Computed values

We ran r²SCAN on HSE06 geometries on the point defect Mo_Al in wurtzite AlN (P6₃mc) (charge +2, spin 1/2, about Cs symmetry, nucleus: Mo with 4 N at 1.88 to 1.95 Å, part of the defect and with the most spin) (remark: not checked against measurements) and found that its ⁹⁵Mo quadrupolar coupling constant C_Q is -5.79 MHz.